Relaxed structures from a DFT study of Cd on Ga's site at the threading edge (a-type) dislocation in GaN (P63mc)

They can include metastable forms and reference structures, such as a clean host or a free molecule. Learned potentials proposed many of the starting structures, and made any amorphous part.

The defect in the dipole's cell (CdGa339N340, charge -1), relaxed in r2SCAN:
680
Lattice="27.1075 0 -0.0001 1.6682 27.6389 -0.0003 0 0 10.3674" pbc="T T T"
Ga 19.482 0.197 0.001
Ga 22.838 0.234 0.001
Ga 16.123 0.288 0.001
Ga 26.233 0.382 0
Ga 12.727 0.491 0.001
Ga 2.531 0.563 0
Ga 17.842 2.94 0
Ga 21.155 2.912 0
Ga 14.503 3.063 -0.001
Ga 7.634 3.455 0
Ga 18.026 8.42 0
Ga 21.158 8.378 0
Ga 24.295 8.426 -0.001
Ga 14.934 8.545 -0.001
Ga 19.621 11.162 0
Ga 22.697 11.161 0
Ga 23.86 19.729 0
Ga 18.467 19.753 0.002
Ga 26.861 19.941 0
Ga 15.466 19.965 0.002
Ga 21.127 22.328 0.04
Ga 24.712 22.53 0.001
Ga 17.572 22.567 0.003
Ga 19.439 25.137 0.005
Ga 22.845 25.111 0.005
Ga 16.016 25.346 0.001
Ga 26.274 25.283 0.001
Ga 2.569 25.459 -0.001
Ga 5.93 25.609 -0.001
Ga 12.639 25.553 0
Ga 21.171 19.186 0.129
N 18.026 8.427 1.948
N 21.158 8.382 1.948
N 24.296 8.431 1.948
N 14.931 8.56 1.947
N 27.401 8.573 1.945
N 3.316 8.794 1.936
N 11.912 8.772 1.938
N 6.133 9.189 1.887
N 9.093 9.166 1.89
N 19.626 11.175 1.94
N 22.693 11.173 1.939
N 16.587 11.305 1.94
N 25.738 11.304 1.939
N 1.623 11.534 1.937
N 13.598 11.523 1.938
N 4.557 11.821 1.921
N 10.665 11.808 1.922
N 7.616 11.933 1.916
N 21.159 13.918 1.928
N 18.146 14.032 1.932
N 24.177 14.02 1.931
N 15.178 14.284 1.937
N 27.146 14.28 1.937
N 3.017 14.52 1.932
N 12.203 14.51 1.934
N 6.067 14.646 1.931
N 9.157 14.649 1.927
N 19.677 16.716 1.916
N 22.645 16.697 1.913
N 16.757 17.039 1.937
N 25.565 17.02 1.935
N 1.451 17.243 1.938
N 13.764 17.251 1.934
N 4.508 17.38 1.933
N 7.606 17.427 1.936
N 10.715 17.383 1.937
N 21.171 19.482 1.921
N 18.427 19.78 1.933
N 23.898 19.755 1.929
N 15.434 19.978 1.942
N 26.886 19.951 1.938
N 2.87 20.089 1.943
N 12.341 20.104 1.941
N 6.023 20.162 1.941
N 19.483 0.175 1.968
N 22.834 0.208 1.967
N 16.129 0.262 1.968
N 26.229 0.348 1.964
N 2.529 0.525 1.965
N 12.73 0.456 1.968
N 9.319 0.648 1.971
N 5.939 0.674 1.97
N 17.843 2.921 1.963
N 21.154 2.893 1.962
N 14.504 3.037 1.965
N 24.481 2.951 1.962
N 0.745 3.087 1.963
N 11.1 3.235 1.97
N 4.166 3.273 1.968
N 7.635 3.445 1.982
N 19.529 5.627 1.958
N 22.786 5.634 1.957
N 16.267 5.698 1.959
N 26.066 5.718 1.958
N 12.965 5.847 1.964
N 2.284 5.876 1.962
N 5.703 6.148 1.973
N 9.56 6.117 1.975
N 21.135 22.318 2
N 17.572 22.543 1.968
N 24.717 22.505 1.965
N 28.11 22.7 1.955
N 4.322 22.836 1.951
N 14.196 22.75 1.956
N 7.612 22.903 1.952
N 10.894 22.875 1.955
N 19.445 25.115 1.976
N 22.843 25.089 1.975
N 16.021 25.319 1.967
N 26.271 25.251 1.965
N 2.566 25.43 1.96
N 12.637 25.519 1.965
N 5.933 25.574 1.962
N 9.282 25.604 1.959
N 9.193 20.177 2.173
Ga 19.491 2.023 2.593
Ga 16.151 2.11 2.593
Ga 22.827 2.053 2.592
Ga 26.196 2.184 2.593
Ga 12.764 2.299 2.596
Ga 2.492 2.361 2.596
Ga 5.926 2.53 2.598
Ga 9.336 2.505 2.599
Ga 21.158 4.734 2.592
Ga 17.88 4.762 2.593
Ga 24.445 4.789 2.592
Ga 0.659 4.92 2.592
Ga 14.58 4.877 2.592
Ga 4.056 5.109 2.596
Ga 11.205 5.074 2.597
Ga 7.645 5.309 2.636
Ga 16.431 7.537 2.594
Ga 19.577 7.466 2.594
Ga 22.742 7.472 2.593
Ga 25.897 7.554 2.593
Ga 1.899 7.698 2.593
Ga 13.331 7.675 2.594
Ga 4.91 7.908 2.592
Ga 10.319 7.885 2.594
Ga 21.159 10.214 2.593
Ga 18.068 10.262 2.593
Ga 24.253 10.265 2.593
Ga 15.021 10.402 2.592
Ga 27.308 10.412 2.591
Ga 3.194 10.635 2.587
Ga 12.03 10.619 2.587
Ga 6.112 10.98 2.585
Ga 9.113 10.964 2.586
Ga 19.622 12.997 2.59
Ga 22.694 12.995 2.59
Ga 16.589 13.141 2.588
Ga 25.735 13.136 2.589
Ga 1.606 13.379 2.586
Ga 13.615 13.372 2.586
Ga 4.577 13.636 2.588
Ga 10.643 13.628 2.586
Ga 7.615 13.738 2.585
Ga 21.156 15.722 2.583
Ga 24.193 15.837 2.584
Ga 18.127 15.853 2.584
Ga 15.186 16.135 2.584
Ga 27.136 16.125 2.586
Ga 12.198 16.348 2.581
Ga 3.023 16.352 2.586
Ga 6.073 16.474 2.581
Ga 9.15 16.48 2.576
Ga 19.714 18.525 2.57
Ga 22.611 18.499 2.568
Ga 16.856 18.886 2.59
Ga 25.463 18.862 2.588
Ga 1.37 19.079 2.589
Ga 13.842 19.092 2.582
Ga 4.473 19.213 2.58
Ga 10.753 19.215 2.616
Ga 7.606 19.257 2.616
Ga 19.216 21.498 2.579
Ga 23.063 21.46 2.576
Ga 15.803 21.784 2.58
Ga 26.49 21.751 2.579
Ga 2.708 21.912 2.582
Ga 12.499 21.931 2.573
Ga 5.99 21.994 2.573
Ga 9.243 22.014 2.619
Ga 21.139 24.185 2.59
Ga 24.601 24.334 2.588
Ga 17.68 24.376 2.588
Ga 28.02 24.525 2.587
Ga 14.277 24.581 2.588
Ga 4.285 24.666 2.587
Ga 7.615 24.733 2.583
Ga 10.936 24.706 2.584
Ga 22.83 26.948 2.592
Ga 19.459 26.975 2.592
Ga 26.231 27.088 2.592
Ga 16.057 27.16 2.592
Ga 2.532 27.261 2.592
Ga 5.929 27.411 2.593
Ga 9.291 27.444 2.591
Ga 12.657 27.358 2.593
Ga 7.607 8.45 2.718
N 21.159 4.749 4.55
N 24.442 4.808 4.549
N 16.44 7.532 4.539
N 19.58 7.467 4.541
N 22.74 7.474 4.54
N 25.889 7.552 4.537
N 1.878 7.687 4.532
N 13.351 7.661 4.534
N 4.872 7.881 4.521
N 10.353 7.857 4.524
N 7.604 8.152 4.511
N 18.064 10.249 4.534
N 21.159 10.206 4.534
N 24.257 10.254 4.534
N 15.015 10.381 4.532
N 27.314 10.393 4.532
N 3.201 10.614 4.527
N 12.021 10.595 4.528
N 6.126 10.935 4.502
N 9.097 10.916 4.505
N 19.616 12.98 4.526
N 22.7 12.978 4.526
N 16.574 13.115 4.527
N 25.75 13.113 4.527
N 13.601 13.344 4.529
N 1.62 13.354 4.528
N 4.589 13.609 4.52
N 10.629 13.598 4.52
N 7.612 13.712 4.515
N 21.156 15.696 4.512
N 18.11 15.822 4.516
N 24.211 15.808 4.515
N 15.18 16.107 4.529
N 27.144 16.1 4.529
N 3.028 16.33 4.528
N 12.195 16.32 4.523
N 6.069 16.453 4.521
N 9.146 16.454 4.515
N 22.639 18.443 4.48
N 19.683 18.466 4.483
N 25.452 18.84 4.527
N 16.869 18.861 4.53
N 1.361 19.064 4.535
N 13.856 19.073 4.53
N 4.462 19.204 4.529
N 2.697 21.924 4.546
N 12.516 21.945 4.537
N 5.978 22.011 4.534
N 10.938 24.737 4.548
N 7.613 24.764 4.546
N 19.492 2.046 4.557
N 16.15 2.135 4.558
N 22.828 2.079 4.555
N 26.196 2.217 4.554
N 12.762 2.331 4.561
N 2.492 2.397 4.559
N 9.334 2.533 4.569
N 5.927 2.558 4.568
N 17.884 4.777 4.551
N 0.652 4.943 4.55
N 14.587 4.895 4.553
N 4.049 5.136 4.559
N 11.209 5.099 4.561
N 7.64 5.322 4.594
N 7.592 19.243 4.57
N 10.768 19.198 4.57
N 19.22 21.521 4.566
N 23.066 21.489 4.563
N 15.818 21.793 4.553
N 26.48 21.763 4.551
N 9.245 22.042 4.583
N 21.139 24.196 4.573
N 17.681 24.408 4.56
N 24.601 24.369 4.558
N 14.28 24.611 4.554
N 28.017 24.558 4.552
N 4.282 24.696 4.551
N 19.459 26.998 4.563
N 22.831 26.972 4.562
N 26.233 27.123 4.556
N 16.054 27.194 4.559
N 2.533 27.299 4.555
N 5.93 27.445 4.558
N 12.654 27.392 4.56
N 9.29 27.475 4.558
Ga 19.482 0.196 5.185
Ga 22.838 0.234 5.184
Ga 16.122 0.287 5.185
Ga 26.235 0.381 5.184
Ga 12.722 0.484 5.185
Ga 2.536 0.556 5.184
Ga 5.941 0.694 5.184
Ga 9.315 0.667 5.184
Ga 17.841 2.94 5.183
Ga 21.155 2.912 5.183
Ga 24.484 2.975 5.182
Ga 0.748 3.116 5.182
Ga 14.5 3.06 5.183
Ga 4.168 3.306 5.181
Ga 11.096 3.264 5.182
Ga 7.634 3.454 5.184
Ga 19.53 5.636 5.182
Ga 22.786 5.644 5.181
Ga 16.27 5.706 5.18
Ga 26.063 5.729 5.178
Ga 2.28 5.888 5.173
Ga 12.969 5.856 5.175
Ga 9.556 6.141 5.171
Ga 5.708 6.178 5.17
Ga 18.026 8.42 5.183
Ga 21.158 8.378 5.183
Ga 24.296 8.426 5.183
Ga 14.933 8.547 5.183
Ga 27.399 8.56 5.182
Ga 3.308 8.774 5.179
Ga 11.919 8.752 5.18
Ga 6.163 9.135 5.158
Ga 9.06 9.111 5.16
Ga 19.621 11.162 5.184
Ga 22.697 11.161 5.184
Ga 16.574 11.288 5.182
Ga 25.749 11.287 5.182
Ga 1.635 11.514 5.178
Ga 13.586 11.503 5.178
Ga 4.579 11.797 5.173
Ga 10.644 11.784 5.173
Ga 7.616 11.913 5.171
Ga 21.158 13.898 5.182
Ga 18.128 14.009 5.182
Ga 24.192 13.998 5.182
Ga 15.158 14.264 5.178
Ga 27.165 14.259 5.178
Ga 3.037 14.502 5.178
Ga 12.184 14.495 5.176
Ga 6.076 14.639 5.176
Ga 9.149 14.641 5.175
Ga 19.66 16.672 5.18
Ga 22.659 16.656 5.18
Ga 16.742 17.018 5.179
Ga 25.576 17.001 5.179
Ga 1.463 17.226 5.181
Ga 13.75 17.236 5.181
Ga 4.519 17.374 5.18
Ga 7.61 17.411 5.178
Ga 10.706 17.364 5.179
Ga 23.862 19.729 5.184
Ga 18.457 19.752 5.186
Ga 26.869 19.941 5.183
Ga 15.445 19.963 5.183
Ga 2.87 20.085 5.18
Ga 12.353 20.105 5.182
Ga 6.017 20.17 5.18
Ga 9.195 20.174 5.173
Ga 21.127 22.328 5.224
Ga 24.714 22.529 5.185
Ga 17.569 22.565 5.187
Ga 28.109 22.721 5.18
Ga 14.193 22.764 5.179
Ga 4.327 22.851 5.178
Ga 7.605 22.917 5.18
Ga 10.903 22.888 5.181
Ga 19.438 25.135 5.189
Ga 22.845 25.11 5.188
Ga 16.013 25.345 5.185
Ga 26.275 25.282 5.185
Ga 2.572 25.458 5.183
Ga 12.627 25.537 5.182
Ga 5.942 25.592 5.181
Ga 9.282 25.617 5.183
Ga 21.167 19.187 5.311
N 26.229 0.349 7.147
N 2.528 0.526 7.148
N 17.843 2.921 7.147
N 21.154 2.893 7.146
N 14.504 3.037 7.148
N 24.481 2.951 7.146
N 0.745 3.088 7.146
N 19.529 5.627 7.141
N 22.786 5.634 7.141
N 16.267 5.698 7.143
N 26.066 5.718 7.142
N 12.964 5.847 7.147
N 2.284 5.876 7.146
N 18.026 8.427 7.132
N 21.158 8.382 7.132
N 24.296 8.432 7.131
N 14.931 8.56 7.13
N 27.401 8.573 7.129
N 3.315 8.794 7.119
N 11.912 8.772 7.122
N 6.133 9.188 7.07
N 9.093 9.166 7.073
N 19.626 11.175 7.123
N 22.693 11.173 7.123
N 16.587 11.306 7.124
N 25.737 11.304 7.123
N 1.623 11.534 7.121
N 13.598 11.523 7.121
N 4.557 11.821 7.104
N 10.666 11.807 7.105
N 7.616 11.932 7.099
N 21.159 13.918 7.112
N 18.146 14.032 7.115
N 24.177 14.02 7.115
N 15.178 14.285 7.121
N 27.146 14.28 7.121
N 3.017 14.52 7.116
N 12.204 14.51 7.114
N 6.066 14.647 7.111
N 9.157 14.645 7.112
N 19.677 16.716 7.099
N 22.645 16.697 7.097
N 16.756 17.039 7.12
N 25.566 17.02 7.119
N 1.452 17.243 7.121
N 13.761 17.253 7.123
N 4.511 17.382 7.122
N 7.611 17.406 7.107
N 10.71 17.362 7.107
N 21.171 19.482 7.103
N 18.427 19.78 7.115
N 23.898 19.756 7.112
N 15.434 19.977 7.122
N 26.886 19.951 7.121
N 2.87 20.088 7.123
N 12.356 20.116 7.115
N 6.008 20.176 7.114
N 9.192 20.176 7.135
N 24.716 22.505 7.149
N 28.108 22.701 7.139
N 4.318 22.838 7.136
N 14.2 22.752 7.141
N 7.59 22.909 7.124
N 10.915 22.881 7.126
N 26.271 25.251 7.148
N 2.565 25.431 7.143
N 12.636 25.519 7.145
N 5.933 25.575 7.142
N 9.281 25.6 7.147
N 19.484 0.175 7.152
N 22.834 0.208 7.15
N 16.13 0.262 7.152
N 12.731 0.457 7.151
N 9.319 0.648 7.154
N 5.939 0.674 7.154
N 11.1 3.235 7.153
N 4.166 3.273 7.152
N 7.635 3.445 7.166
N 5.703 6.147 7.157
N 9.56 6.117 7.158
N 21.135 22.319 7.183
N 17.574 22.543 7.151
N 19.445 25.115 7.159
N 22.843 25.089 7.158
N 16.023 25.32 7.15
Ga 7.593 19.247 7.75
Ga 9.243 22.034 7.75
Ga 19.492 2.024 7.776
Ga 16.151 2.11 7.777
Ga 22.827 2.053 7.776
Ga 26.196 2.184 7.777
Ga 12.765 2.299 7.779
Ga 2.491 2.361 7.779
Ga 5.926 2.53 7.782
Ga 9.336 2.505 7.783
Ga 21.158 4.734 7.776
Ga 17.88 4.762 7.776
Ga 24.445 4.79 7.776
Ga 0.659 4.92 7.776
Ga 14.581 4.877 7.776
Ga 4.056 5.109 7.78
Ga 11.205 5.074 7.781
Ga 7.644 5.309 7.82
Ga 16.431 7.537 7.778
Ga 19.577 7.466 7.777
Ga 22.742 7.472 7.777
Ga 25.897 7.554 7.777
Ga 1.899 7.697 7.777
Ga 13.331 7.674 7.777
Ga 4.909 7.908 7.776
Ga 10.319 7.884 7.777
Ga 21.159 10.214 7.777
Ga 18.068 10.262 7.777
Ga 24.253 10.265 7.777
Ga 15.021 10.402 7.775
Ga 27.308 10.412 7.775
Ga 3.194 10.635 7.77
Ga 12.03 10.618 7.77
Ga 6.112 10.979 7.768
Ga 9.112 10.964 7.769
Ga 19.622 12.997 7.773
Ga 22.694 12.995 7.773
Ga 16.589 13.141 7.773
Ga 25.734 13.136 7.773
Ga 1.606 13.379 7.77
Ga 13.614 13.372 7.768
Ga 4.577 13.635 7.77
Ga 10.645 13.627 7.769
Ga 7.613 13.737 7.769
Ga 21.156 15.722 7.767
Ga 24.193 15.837 7.768
Ga 18.127 15.853 7.768
Ga 15.185 16.135 7.77
Ga 27.137 16.125 7.77
Ga 12.196 16.346 7.775
Ga 3.023 16.352 7.771
Ga 6.075 16.472 7.775
Ga 9.15 16.474 7.772
Ga 19.715 18.525 7.753
Ga 22.611 18.5 7.751
Ga 16.857 18.887 7.773
Ga 25.463 18.862 7.771
Ga 1.369 19.079 7.771
Ga 13.843 19.095 7.778
Ga 4.471 19.216 7.775
Ga 10.764 19.205 7.751
Ga 19.218 21.497 7.761
Ga 23.062 21.46 7.759
Ga 15.806 21.783 7.763
Ga 26.489 21.751 7.762
Ga 2.705 21.911 7.765
Ga 12.505 21.934 7.769
Ga 5.984 21.996 7.769
Ga 21.139 24.185 7.773
Ga 24.601 24.334 7.771
Ga 17.68 24.376 7.772
Ga 28.019 24.526 7.77
Ga 14.278 24.583 7.771
Ga 4.284 24.668 7.77
Ga 7.61 24.733 7.778
Ga 10.94 24.705 7.779
Ga 22.83 26.948 7.775
Ga 19.459 26.975 7.775
Ga 26.231 27.088 7.775
Ga 16.057 27.161 7.775
Ga 2.532 27.262 7.775
Ga 5.928 27.411 7.775
Ga 9.291 27.444 7.776
Ga 12.658 27.359 7.776
Ga 7.607 8.449 7.901
N 7.427 19.144 9.638
N 10.926 19.095 9.64
N 9.25 22.262 9.646
N 19.492 2.046 9.741
N 16.151 2.136 9.741
N 22.828 2.079 9.739
N 26.195 2.218 9.738
N 12.766 2.336 9.744
N 2.488 2.402 9.742
N 21.159 4.749 9.734
N 17.884 4.777 9.734
N 24.442 4.809 9.733
N 0.651 4.945 9.734
N 14.588 4.896 9.736
N 4.049 5.137 9.743
N 11.21 5.1 9.745
N 16.441 7.531 9.722
N 19.58 7.467 9.724
N 22.74 7.474 9.724
N 25.888 7.553 9.721
N 1.877 7.686 9.715
N 13.351 7.661 9.717
N 4.871 7.88 9.704
N 10.353 7.856 9.707
N 7.604 8.149 9.694
N 18.065 10.248 9.718
N 21.159 10.205 9.718
N 24.257 10.254 9.717
N 15.017 10.378 9.716
N 27.313 10.392 9.715
N 3.198 10.61 9.71
N 12.022 10.592 9.712
N 6.125 10.932 9.686
N 9.097 10.912 9.688
N 19.617 12.979 9.71
N 22.7 12.978 9.71
N 16.577 13.114 9.711
N 25.749 13.112 9.71
N 13.608 13.334 9.711
N 1.617 13.353 9.712
N 4.582 13.597 9.702
N 10.63 13.591 9.703
N 7.612 13.705 9.698
N 21.157 15.695 9.695
N 18.113 15.821 9.7
N 24.21 15.807 9.698
N 15.188 16.105 9.712
N 27.14 16.1 9.712
N 3.02 16.327 9.711
N 12.21 16.289 9.713
N 6.052 16.419 9.711
N 9.146 16.45 9.712
N 22.641 18.442 9.663
N 19.69 18.465 9.666
N 25.447 18.84 9.71
N 16.885 18.862 9.713
N 1.346 19.063 9.718
N 13.897 19.073 9.721
N 4.422 19.204 9.72
N 19.223 21.522 9.749
N 23.065 21.489 9.747
N 15.824 21.796 9.737
N 26.477 21.764 9.735
N 2.692 21.927 9.73
N 12.516 21.948 9.733
N 5.978 22.012 9.73
N 17.684 24.41 9.743
N 24.6 24.369 9.742
N 14.285 24.614 9.738
N 28.014 24.56 9.735
N 4.277 24.699 9.734
N 7.591 24.803 9.736
N 10.963 24.776 9.738
N 19.46 27 9.746
N 22.831 26.972 9.746
N 26.231 27.124 9.74
N 16.057 27.197 9.743
N 2.531 27.301 9.739
N 12.663 27.406 9.743
N 5.922 27.459 9.741
N 9.291 27.485 9.742
N 9.334 2.536 9.753
N 5.926 2.562 9.752
N 7.64 5.322 9.778
N 21.139 24.197 9.756
Ga 6.163 9.133 10.341
Ga 9.059 9.109 10.344
Ga 5.939 0.697 10.366
Ga 9.317 0.67 10.366
Ga 24.483 2.975 10.366
Ga 0.745 3.119 10.366
Ga 4.167 3.307 10.365
Ga 11.097 3.266 10.366
Ga 19.53 5.636 10.365
Ga 22.786 5.645 10.365
Ga 16.271 5.707 10.363
Ga 26.062 5.73 10.362
Ga 2.279 5.888 10.356
Ga 12.97 5.856 10.358
Ga 9.556 6.141 10.355
Ga 5.708 6.177 10.353
Ga 27.398 8.56 10.365
Ga 3.307 8.773 10.363
Ga 11.919 8.75 10.364
Ga 16.575 11.287 10.366
Ga 25.749 11.287 10.366
Ga 1.634 11.513 10.361
Ga 13.588 11.498 10.362
Ga 4.576 11.791 10.357
Ga 10.644 11.78 10.357
Ga 7.617 11.909 10.355
Ga 21.158 13.898 10.366
Ga 18.129 14.009 10.365
Ga 24.192 13.998 10.366
Ga 15.16 14.263 10.36
Ga 27.163 14.259 10.362
Ga 3.035 14.5 10.36
Ga 12.19 14.479 10.362
Ga 6.069 14.621 10.361
Ga 9.149 14.636 10.357
Ga 19.662 16.672 10.364
Ga 22.66 16.655 10.363
Ga 16.746 17.02 10.362
Ga 25.574 17.001 10.362
Ga 1.459 17.227 10.364
Ga 13.754 17.235 10.357
Ga 4.515 17.371 10.356
Ga 7.589 17.405 10.353
Ga 10.724 17.358 10.355
Ga 2.849 20.087 10.366
Ga 12.365 20.087 10.355
Ga 6.003 20.153 10.353
Cd 9.19 20.197 10.366
Ga 28.106 22.723 10.364
Ga 14.195 22.765 10.362
Ga 4.326 22.852 10.36
Ga 7.615 22.943 10.354
Ga 10.896 22.916 10.355
Ga 9.282 25.623 10.358
